{"formula": "hexagonal La2O3(0001) + 11.6 HF/nm² (adsorbed on the bare surface)", "case": "cell area 1.20 nm²", "xc": "r2SCAN+rVV10", "remark": "a rebuilt layer, which a real surface needn't reach", "average Bader charge, before surface modification, on surface La atoms that receive 3 added F [e]": 2.08, "mean net atomic charge (Bader) after modification, surface La with 3 added F neighbors [e]": 2.18, "initial mean bond distance to back-bonded O neighbours, intact bonds, for surface La that takes up 3 added F [Å]": 2.449, "mean d(La–O) of intact back bonds, post-modification, surface La with 3 added F [Å]": 2.456}
{"formula": "GaN(10-10), with one OH on each top Ga and one H on each top N, after replacing 2.0 OH per nm² by Br", "case": "0.99 nm² cell", "xc": "r2SCAN+rVV10", "average Bader charge, before surface modification, on surface Ga atoms that receive 1 added Br [e]": 1.75, "mean net atomic charge (Bader) after modification, surface Ga with 1 added Br neighbors [e]": 1.62, "initial mean bond distance to back-bonded N neighbours, intact bonds, for surface Ga that takes up 1 added Br [Å]": 1.946, "mean d(Ga–N) of intact back bonds, post-modification, surface Ga with 1 added Br [Å]": 1.936}